Simulation summary

compound & case & method & remark & result \\
\hline
low-density amorphous structure of InGaZnO$_4$ at 4.75 grams per cubic centimetre & O atom (bonded to 2 In and 1 Zn; 3.38 Å from the defect) at an O vacancy holding one H (charge +1; as H on metal; the missing O was bonded to 2 Ga and 1 Zn; nearest metals Zn at 2.0 Å, Ga at 2.5 Å, Ga at 3.3 Å, In at 3.6 Å and In at 3.7 Å) & r2SCAN & not checked against measurements; a learned potential made the glass; includes a lasting rearrangement of the glass; without the cell's charged background, about 0.2 eV higher per unit of positive charge; with the core hole its sign may differ & initial-state O 1s binding-energy shift (relative to its element's mean in the defect-free film) 0.07 eV; initial-state O 1s binding-energy shift (relative to the same atom without the defect) -0.19 eV \\
reaction Ru(CH3NC(CH3)NCH2)(Me-amd)* → Ru(Me-amd)* + CH3NC(CH3)NCH2* on Ru/Si-terminated CsCl-type RuSi(110) & Me-amd: N,N'-dimethylacetamidinate & harmonic transition-state theory on rev-vdW-DF2 & this method missed its lab check on barriers; no saddle, and the path may rise further & log10 of the forward rate constant in s⁻¹ (200 °C) 2.4; log10 of the forward rate constant in s⁻¹ (300 °C) 4.2; log10 of the forward rate constant in s⁻¹ (400 °C) 5.4; log10 of the backward rate constant in s⁻¹ (300 °C, per site at unit coverages) 7.0 \\
(0001) facet of a graphite crystal & one impact of a neutral 14 eV Ar atom, incidence angle 45° from the surface normal, impact parameters 1.42 and 0.43 Å to two top-layer C atoms, slab at 0 K & r²SCAN molecular dynamics & one trajectory, not a mean & greatest depth of the Ar (below the host's highest atom, negative above it) -1.63 Å; closest approach of the projectile to any C atom 2.04 Å; greatest recoil energy of any of the slab's C atoms 1.31 eV \\
gas-phase reaction P(CH3)3 → P(CH3)2 + CH3 & - & a collision-limit estimate on ωB97M-V//PBE0-D3(BJ) with Lindemann falloff & not checked against measurements & log10 of an upper bound on the rate constant in s⁻¹ (300 °C, in 100 Pa of N2) -9.5 \\